DFT results

[optB88-vdW//rev-vdW-DF2] *AlCl₃ → *AlCl₂ + *Cl over Ir(111) (remark: the same calculation in rev-vdW-DF2 missed its lab check): activation energy from the adsorbed reactant = 0.35 eV, apparent activation energy relative to the gas-phase reactant = -1.69 eV
[r2SCAN+rVV10] amorphous Al₂O₃ with 7.2 OH/nm², reaction C6H5S* + H2 → PhSH + H* at a full inhibitor layer of benzenethiol (bound by PhSH + OH* → C6H5S* + H2O; 2.7 per nm²), supercell area of 1.11 nm² (remark: this method missed its lab check on layers' densities and losses; a higher saddle may lie on the way; includes a surface proton's move; one patch of a glass that a learned potential made; other bonds change too; the reference surface relaxed to a lower form; the slab has a lower form): activation energy from the adsorbed state = 1.27 eV
[HSE06] alpha-quartz SiO2 in P3221, Fe on Si's site, charge -1, spin 5/2, about C2 symmetry, nucleus: O with 1 Si at 1.58 Å and 1 Fe at 1.84 Å, 1.84 Å from the atom with the most spin, mean of 2 alike: ¹⁷O isotropic hyperfine coupling constant = -15.6 MHz, ¹⁷O anisotropic HFCC A_aniso (A∥ = A_iso + 2A_aniso) = -1.91 MHz, oxygen-17 quadrupole coupling constant (QCC) = -3.33 MHz, asymmetry of the EFG tensor = 0.42, site spin magnetisation (Voronoi-cell integration) = 0.164 electrons, atomic s spin population ρ_s (PAW sphere) = 0.009 electrons
[HSE06] an O vacancy in a stack of amorphous HfO2 and amorphous SiO2 between TiN(001) electrodes with 1.7 more O per nm², 6.5 Å from the electrode's outer plane at interface 2 (with the amorphous SiO2), in the amorphous SiO2, at a site bonded to 2 Si, 8.6×10¹³ per cm² (remark: one site in one model): defect charge state in electronic equilibrium with the electrode = 0.00 e, defect-induced gain in Bader electrons of the electrode = -0.01, shortest cross-vacancy Si-Si distance = 2.42 angstrom
[HSEsol] HfZrO₄ (hafnium zirconate) in Pc, defect pair of an O vacancy defect and a Zr vacancy defect (VO–VZr), atomically ordered alloy, global-minimum geometry for each charge state q (remark: the supercell may bias an open shell's anisotropy; not checked against measurements): dΔE_f/dε for (001) in-plane biaxial strain (positive in tension), q = -3, ε_F = 0 at the VBM = -45 meV/%, first derivative of the defect formation energy with respect to tensile strain, [100] uniaxial stress, q = -3, Fermi level pinned at the top of the valence band = 47 meV/%
[r2SCAN+rVV10] (2×1) Si₀.₅Ge₀.₅(100) with one hydrogen atom chemisorbed on each atom of the surface dimers, etch step (*Si)SiF3 + HF(g) → *SiH + SiF4(g) (HF breaking the last Si-Si back bond; once the site has reacted with 2 HF), cleaving the 2.33 Å bond of the Si initially bound to F (1.58, 1.59, 1.59 Å) and a second Si (2.33 Å), 1.22 nm² slab cell (remark: not checked against measurements; may include the relief of strain in an etched pit; one random arrangement of the alloy): ΔE (separated reactants → separated products) = -1.43 eV, E(adsorbed products) − E(separated reactants) = -1.73 eV, E_des of the gaseous product = 0.30 eV
[ωB97X-D3(BJ)] gaseous Rh(acac)(cod)⁻, doublet, anion of: (acetylacetonato)(1,5-cyclooctadiene)rhodium (remark: the ion is at best metastable): q_Hirshfeld(Rh) = 0.32 e, Hirshfeld fragment charge q(acac) = -0.57 e, Hirshfeld charge on the 1,5-cyclooctadiene ligand = -0.75 e, Hirshfeld N_α − N_β for the Rh atom = 0.64, Hirshfeld spin population on the acetylacetonato ligand = 0.07, Hirshfeld spin population on the 1,5-cyclooctadiene ligand = 0.29
[PBEsol in Quantum ESPRESSO on r2SCAN+rVV10 geometries] wurtzite-type AlN(0001) capacitor with N-terminated NbN(111) electrodes at zero bias, 8 cation layers, mismatch taken up by straining the rock-salt NbN, abrupt interfaces, no domain walls (remark: not checked against measurements; an electrode reconstructed): internal electric field along the film normal (positive along the polarization) = -4.8 MV/cm
[LAK ΔSCF on r2SCAN geometries] amorphous In-Ga-Zn oxide (In:Ga:Zn = 2:2:1), hydroxyl's O at interstitial H (charge +1) (remark: a learned potential made the glass; some sites include a lasting rearrangement of the glass): O 1s ΔBE spread (1σ over 32 sites) = 0.36 eV
[r²SCAN] wurtzite Al₀.₇₅Sc₀.₂₅N doped with Zr (12.5% of cation sites), charge-compensated by cation vacancies (4.17% of cation sites), zero stress, one Al₂₈Sc₁₂Zr₆N₄₈ special quasirandom structure (SQS): piezoelectrically stiffened longitudinal sound velocity along the c axis = 8.25 km/s
[r2SCAN-D4//ωB97X-D3(BJ)] gas-phase MoH(CO)₄ fragmenting into Mo(CO)₄ and atomic hydrogen (remark: not checked against measurements): 0 K bond dissociation energy = 1.66 eV
[ωB97M-V//ωB97X-D3(BJ)] gas-phase dissociation Ti(C5Me5)(OMe)3⁻ → Ti(C5Me5)(OMe)2 + OCH3⁻ (remark: not checked against measurements): dissociation energy (T = 0 K) = 2.62 eV
[r2SCAN-D4//ωB97X-D3(BJ)] gas-phase ion-pair formation e⁻ + InMe(NEt2) → InMe⁻ + NEt2⁺ (rearranged) + e⁻ (remark: not checked against measurements): thermodynamic threshold (T = 0 K) = 6.01 eV
[r²SCAN] RuAl in Pm-3m, Co on Al's site at the antiphase boundary on (112), with a shift of 1/2[11-1], after sliding sideways from the ideal structure (remark: this method probably overstates the magnetism): Q_Bader(Co), site nearest the fault plane = -0.20 e, nearest-neighbour distance of Co at the site closest to the fault plane = 2.5 angstrom, Bader charge on Co in the bulk-like region far from the fault = 0.33 e, distance between Co and its closest neighboring atom, far from the fault = 2.555 angstrom, defect relaxation volume away from the fault, in the bulk-like region = -1.0 Å3
[r²SCAN] bcc Mo(110) / MnP-type PtSi(010) junction, stacking from bottom to top, 14:3 coincidence cell, strain ≤ 2.1%, close-packed rows rotated by 6° from one crystal to the next (remark: an idealized interface): lower molybdenum net Bader charge per unit area = 2.9 e/nm², Bader-partitioned net charge per unit area of the upper PtSi = -2.9 e/nm²
[dielectric-dependent range-separated hybrid r2SCAN] N on Se's site in free-standing monolayer 1T-PtSe2 (remark: a charge is only barely stable): stable defect charge q (E_F = midgap) = 0.00 e, highest thermodynamically stable charge state = 1 e, lowest thermodynamically stable charge state = -1 e
[r2SCAN ΔSCF on r2SCAN+rVV10 geometries] clean NiSi(010) surface (indexed in Pnma with b as the shortest axis), C atom (bonded to 3 H and C) of intact adsorbed HNEtMe, areal coverage of 0.89 per square nanometer (remark: not checked against measurements; the thin slab distorts; the surface is metastable, as it has a lower form; the hole is probably overscreened in this small cell): core-level C 1s binding-energy shift (relative to C bonded to 3 H and C in gaseous HNEtMe, after adding the adsorbate-free surface's work function) = -0.01 eV, final-state (screening) part of the C 1s shift (relative to C bonded to 3 H and C in gaseous HNEtMe, after adding the adsorbate-free surface's work function) = -1.71 eV
[ωB97M-V//ωB97X-D3(BJ)] gas-phase dissociative electron attachment e⁻ + GeMe(OMe) → Ge(OMe) + CH3⁻ (remark: not checked against measurements): thermodynamic threshold (T = 0 K) = 2.75 eV
[transition-state theory on HSE06-D3(BJ)//r2SCAN+rVV10] amorphous HfO₂ with 6.7 OH/nm², reaction [C5H7O2]* + Hf(NMe2)4 → NMe2* + [C5H7O2]Hf(NMe2)3* (Hf(NMe2)4 = tetrakis(dimethylamido)hafnium) at a full inhibitor layer of acetylacetone (enol) (bound by Hacac + OH* → C5H7O2* + H2O; 3.3 per nm²), 1.19 nm² supercell, gas pressure 10 Pa (remark: not checked against measurements; a product has no bond to the surface, and might desorb; from a constrained structure, not a true saddle; one patch of a glass that a learned potential made; with estimated vibrations): log10 of the net rate per site in s⁻¹ at 150 °C, ignoring competing reactions = -24.5, log10 of the net rate per site in s⁻¹ at 250 °C, ignoring competing reactions = -21.1, log10 of the net rate per site in s⁻¹ at 350 °C, ignoring competing reactions = -18.7
[transition-state theory on optB88-vdW//r2SCAN+rVV10] amorphous Si₃N₄ with surface densities of 4.3 NH₂ and 4.3 NH per nm², reaction N-H* + MoO2Cl2 → N-MoO2Cl* + HCl at a full inhibitor layer of 1,2,4-triazole (bound by triazole + NH2* → C2H2N3* + NH3; 3.4 per nm²), less one molecule per cell,, 1.16 nm² supercell, gas pressure 10 Pa (remark: not checked against measurements; its edge-sharing tetrahedra may be unusually reactive; one patch of a glass that a learned potential made; the slab has a lower form; with estimated vibrations): log10 of the net rate per site in s⁻¹ at 250 °C, ignoring competing reactions = -3.4, log10 of the net rate per site in s⁻¹ at 400 °C, ignoring competing reactions = -2.6, log10 of the net rate per site in s⁻¹ at 550 °C, ignoring competing reactions = -2.3
[LAK ΔSCF on r2SCAN geometries] amorphous InGaZnO4 (cooled at 3 K/ps), O atom (neighbours In at 2.08 Å (which has 5 O), In at 2.10 Å (4 O), In at 2.17 Å (6 O); 2.85 Å from the defect) at an O vacancy (charge 0; the missing O was bonded to 1 In, 1 Ga and 2 Zn; nearest metals Ga at 1.7 Å, Zn at 1.7 Å, In at 2.6 Å, Zn at 2.8 Å and Ga at 3.7 Å) (remark: not checked against measurements; a learned potential made the glass): ΔE_B(O 1s) with respect to the pristine-film O average = -0.51 eV
[transition-state theory on r2SCAN+rVV10] H/O/TiN(111) with a full O layer on the next-layer N sites and an H:O ratio of 1:3, H sitting on O, reaction O-H* + WF6 → O-WF5* + HF, 0.93 nm² supercell, gas pressure 10 Pa (remark: this method missed its lab check on sticking probabilities): base-10 logarithm of the reverse rate coefficient in s⁻¹ at 250 °C = 9.5, log10 of the reaction probability per impingement at T = 250 °C = -1.0
[CCSD(T)//ωB97X-D3(BJ)] the gas-phase dissociative ionization e⁻ + SiMe(NHMe) → Si(NHMe) + CH3⁺ + 2 e⁻ (remark: not checked against measurements): thermodynamic threshold (T = 0 K) = 12.90 eV
[RPBE//rev-vdW-DF2] atomic Cl adsorbed on Si-terminated NiSi2(111) precovered with 3.3 (EtCp) per nm², A = 1.54 nm² (remark: the same calculation in rev-vdW-DF2 missed its lab check on clean surfaces; the layer rearranges into a lower form than its reference; the search may have missed a lower arrangement of the layer): ΔE_ads (negative for stable adsorption) = -2.54 eV
[HSE06] Σ33 (225)[1-10] symmetric tilt grain boundary in rock-salt MgO (remark: not checked against measurements): excess energy of the grain boundary per unit area = 2.470 J/m²
[PBE0-D3(BJ)//ωB97X-D3(BJ)] Ni(PF₃)₃ + SiH₂Cl₂ → NiH(SiHCl₂)(PF₃)₃ (gas phase, oxidative addition) (remark: the same calculation in ωB97M-V missed its lab check on transition metals' reaction enthalpies; the bond is only partly broken in the product): enthalpy of reaction at 298 K = -74.4 kJ/mol
[LAK on r2SCAN geometries] am-In₂O₃, In atom (bonded to 5 O; to 6 O without the defect; 3.03 Å from the defect) at an O vacancy (charge +2; the missing O was bonded to 4 In; nearest metals In at 1.9 Å, In at 2.3 Å, In at 2.6 Å, In at 2.8 Å and In at 3.0 Å) (remark: such values missed their lab check, which had only other elements; a learned potential made the glass): nuclear quadrupole interaction constant C_Q(¹¹⁵In) = 189 MHz
[r²SCAN] an O vacancy with added N near the interface of amorphous HfO2 on amorphous In3GaZn2O8, 6.4 Å into the amorphous In3GaZn2O8 from interface 1 (remark: one site in one model; a metastable level in HSE06; the glass itself may hold the carrier; includes a wider rearrangement of the stack; the same calculation in HSE06 missed its lab check): E_t − E_v (+1/0), a-In₃GaZn₂O₈ = 0.34 eV
[r2SCAN-D4//ωB97X-D3(BJ)] the gas-phase dissociation AsH2(OMe) → AsH2 + OCH3 (remark: not checked against measurements): 0 K bond dissociation energy = 2.59 eV
[RPBE] Al-terminated θ-CuAl2(110) / about 5 Å of melt-quenched TiN / Al-terminated θ-CuAl2(110) junction, lowest-energy of 3 small samples, layers listed bottom to top, close-packed rows parallel (remark: the same calculation in r2SCAN missed its lab check; a learned potential made the glass; the film has reacted with the leads): lowest unrelaxed work of separation among the cuts = 2.06 J/m², relaxed W_sep, weakest rigid-cut plane = 1.96 J/m², rigid work of separation (between the lower CuAl2 and the TiN) = 2.38 J/m², rigid work of separation (between the TiN and the upper CuAl2) = 2.25 J/m²
[rev-vdW-DF2] a single Co adatom on monolayer MoTe2 (remark: the same calculation in r2SCAN+rVV10 missed its lab check on metal adatoms; the adatom is metastable, as it's lower once it enters or rearranges the surface): E_ad, free-atom reference (negative for exothermic adsorption) = -2.351 eV
[r2SCAN+rVV10] Si-alloyed polar Pca2₁ Hf₀.₅Zr₀.₅O₂ with Si on 6.25% of cation sites, (111) film, -1% biaxial strain, one Hf₁₅Zr₁₅Si₂O₆₄ SQS (remark: not checked against measurements): ⟨ε^S⟩, static relative permittivity = 25.4, static dielectric constant normal to the film at fixed strain = 26.2, average high-frequency dielectric constant ε_∞ = 4.80, static dielectric constant along the long a axis at fixed strain = 19.2, static dielectric constant along b at fixed strain = 27.1, static dielectric tensor component ε_33 at fixed strain, with 3 along the polar axis c = 30.0